DFT results

When H$_{2}$* on Si-terminated PtSi(011) (b < a < c) at a preadsorbed H coverage of 5.1 nm⁻² (periodic surface cell of 1.58 square nanometres) is calculated with RPBE//rev-vdW-DF2 (remark: the same calculation in rev-vdW-DF2 missed its lab check on clean surfaces), the adsorbate binding energy (negative = attractive) is 0.02 eV.

We ran r2SCAN+rVV10 on MoOCl$_{4}$ on the bare p(2×2)-reconstructed Ge(100) surface with buckled dimers (coverage 0.78 × 10¹⁴ cm⁻², molecular state) (remark: this method missed its lab check; at best metastable, as a reacted form is lower in r2SCAN+rVV10) and found that its electronic adsorption energy ΔE$_{ads}$, exothermic negative is -2.62 eV.

We ran rev-vdW-DF2 on Br(ads) on Mo$_{3}$Si(110) (Si termination, O precoverage 11.8 nm⁻²) (periodic surface cell of 1.35 square nanometres) (remark: this method missed its lab check on clean surfaces; the surface itself rearranges; the layer has a lower arrangement that the search missed) and found that its adsorbate binding energy (negative = attractive) is -2.80 eV.

We ran r2SCAN+rVV10//rev-vdW-DF2 on the Si$_{2}$Cl$_{6}$ adsorbate on a NiSi(111) slab with Ni/Si termination and 1.9 preadsorbed C5H5 per nm² (periodic surface cell of 1.54 square nanometres) (remark: the same calculation in rev-vdW-DF2 missed its lab check on clean surfaces) and found that its adsorbate binding energy (negative = attractive) is -0.70 eV.

We ran r2SCAN+rVV10//rev-vdW-DF2 on SiH2Cl2 adsorbed on Si-terminated tetragonal WSi2(112) precovered with 4.8 CH3 per nm² (1.24 nm² cell) (remark: the same calculation in rev-vdW-DF2 missed its lab check on clean surfaces) and found that its adsorbate binding energy (negative = attractive) is -0.29 eV and its shift in adsorption energy vs. the clean surface (positive if weaker) is 0.10 eV.

When N(CH$_{3}$)$_{3}$/NiAl(100) (Al-terminated) is calculated with optB88-vdW//rev-vdW-DF2 (remark: the same calculation in rev-vdW-DF2 missed its lab check), the adsorbate binding energy (negative = attractive) is -1.25 eV and the reaction energy to form it from the gases CH$_{4}$, NH$_{3}$ and H$_{2}$ is 1.37 eV.

We ran r2SCAN+rVV10 on Mo(CO)₆ adsorbed on Si(111)-(1×1)-Cl with monolayer Cl termination of the top Si atoms (not dissociated, surface concentration 0.87E14 cm-2) (remark: not checked against measurements) and found that its electronic adsorption energy ΔE$_{ads}$, exothermic negative is -0.33 eV.

When HCOOH adsorbed on single-layer WS$_{2}$ without a substrate (coverage 0.72 × 10¹⁴ cm⁻², molecular state) is calculated with ωB97M-V//r2SCAN+rVV10 (remark: not checked against measurements), the electronic adsorption energy ΔE$_{ads}$, exothermic negative is -0.25 eV.